First-principles data

- hydroxylated monoclinic ZrO₂(1̄11) surface (4.5 bridging OH/nm²), surface Zr atom (bonded to 6 O, and to N of the adsorbate; 1.3 Å below the adsorbate-free surface's top heavy atom) beside intact adsorbed SiMe2(NMe2)2, adsorption density 0.75 nm⁻²: r²SCAN+rVV10 (remark: a bond of the surface opens) min. Zr-O bond distance 2.04 angstrom, longest Zr–O bond 2.24 angstrom, distance from surface Zr to the bonded N atom of the adsorbate 2.57 angstrom
- α-cristobalite SiO₂(101) surface with 4.9 single silanol groups per nm², Zr atom (in Cl3H2HfO3Zr; bonded to 2 O and 3 Cl) of the adsorbed product of the step Hf-O-H* + ZrCl4 → Hf-O-ZrCl3* + HCl (earlier: HfCl4 binds at O-H and loses Cl as HCl, then H2O replaces the grafted group's Cl with OH, releasing HCl (three times)), adsorption density 0.61 nm⁻²: r²SCAN+rVV10 (remark: the product may have lower forms) min. Zr-O bond distance 1.95 angstrom, longest Zr–O bond 2.23 angstrom, min. Zr-Cl bond distance 2.35 angstrom, longest Zr–Cl bond 2.43 angstrom, height above the topmost non-hydrogen atom of the adsorbate-free surface 2.6 angstrom